Computed values

r2SCAN on r2SCAN+rVV10 geometries run on pristine monoclinic HfO2(001), surface Hf atom (bonded to 6 O; 0.9 Å below the adsorbate-free surface's top heavy atom) beside reacted SiMe3Cl (split into C3H9Si (on O) and Cl (on Hf)), 0.95 nm⁻² coverage (remark: the surface is metastable, as it has a lower form; other products may be lower) finished: Bader effective charge of hafnium in the ground state = 2.64 e, Bader charge of Hf with the core hole (hole charge included) = 2.77 e